At the HSE06+D3 level, Mg2Al2Se5 (space group P-3m1) (pressurized to 1 GPa) shows a conduction-band effective mass of 0.20 m_0. At the MS2 level, WMo3S2Te6 (space group Imm2) (under biaxial strain of +1% in the (010) plane) shows a conduction-band effective mass of 0.59 m_0. According to PBEsol, diniobium pentoxide (space group Pmma) (under biaxial strain of -1% in the (001) plane) has a conduction-band effective mass of 0.52 m_0. As measured, Nb2O5 (α) has an electron mass of 4 m_e (oxygen-deficient, n-type, Seebeck effect). According to r2SCAN, CdPb3Zn4Se8 (space group P3m1) has a conduction-band effective mass of 0.94 m_0. According to r2SCAN+D4, NiAs-type baria (under biaxial strain of -2% in the (10-10) plane) (remark: doubtful) has a conduction-band effective mass of 0.56 m_0. As measured, unstrained BaO (phase not stated) has an electron mass of 0.59 m_e (600 K, Hall mobility). According to r2SCAN+D4, C20H18 (space group C2) has a conduction-band effective mass of 3.15 m_0. According to LDA, C14H8Se2 (space group P21/c) (under biaxial strain of -1% in the (100) plane) has a conduction-band effective mass of 2.17 m_0. According to LDA, C2HCl5 (space group Pnma) (uniaxially strained by +0.8% along [001]) has a conduction-band effective mass of 2.08 m_0. At the HSE06 level, germanium(IV) oxide (space group C2/m) (uniaxially strained by +0.5% along [001]) shows a conduction-band effective mass of 0.50 m_0. At the HISS level, CsHSe (space group P21/m) shows a conduction-band effective mass of 0.37 m_0. At the PBEsol level, Ca2NbN3 (space group C2/c) (under biaxial strain of -1% in the (010) plane) shows a conduction-band effective mass of 0.99 m_0. According to rSCAN, YScO4 (space group Cm) (under biaxial strain of +1% in the (001) plane) has a conduction-band effective mass of 1.62 m_0. At the TM level, C10H18 (space group P21/c) shows a conduction-band effective mass of 1.78 m_0. According to SCAN, SrBi2PbO6 (space group R3) (remark: doubtful) has a conduction-band effective mass of 3.45 m_0. According to mBJ, C4Cl3CoO4Pb (space group R3) (in the C4Cl3CoO4Ge lattice) has a conduction-band effective mass of 4.55 m_0. According to rVV10, C4S6 (space group P21/c) (-3% biaxial strain in the (010) plane) has a conduction-band effective mass of 1.71 m_0. According to optPBE-vdW, AsS2 (space group C2/m) has a conduction-band effective mass of 0.38 m_0. At the HSE06 level, chalcopyrite copper gallium ditelluride (uniaxial ε_[110] = +1%, ε_⊥ = 0) shows a conduction-band effective mass of 0.10 m_0. At the r2SCAN+D3(BJ)-ATM level, C18H10Cl2O2Se2 (space group P-1) (remark: doubtful) shows a conduction-band effective mass of 5.69 m_0. According to PBEsol, SrHfPb2O6 (space group F-43m) has a conduction-band effective mass of 0.36 m_0. According to rSCAN, CdGaPSe (space group R3m) has a conduction-band effective mass of 0.09 m_0. At the TASK level, Ag2HgSiS2Te2 (space group C2) shows a conduction-band effective mass of 0.20 m_0. According to r2SCAN, Hf3ZrO8 (space group R-3m) (at 15 GPa) has a conduction-band effective mass of 1.10 m_0. At the r2SCAN level, Pb6SnSTe6 (space group R3m) (remark: doubtful) shows a conduction-band effective mass of 0.15 m_0.